{"compound": "InGaZnO4 (amorphous, low density, 5.24 g/cm³)", "system": "O atom (bonded to 2 In and 1 Ga; 3.67 Å from the defect) at an O vacancy holding one H (charge +1; as H on metal; the missing O was bonded to 1 Ga and 2 Zn; nearest metals Ga at 1.6 Å, Zn at 2.0 Å, Zn at 2.1 Å, Zn at 3.4 Å and Ga at 3.6 Å)", "method": "LAK on r²SCAN geometries", "remark": "such values missed their lab check; a learned potential made the glass", "nuclear quadrupole coupling constant C_Q of ¹⁷O [MHz]": 3.62}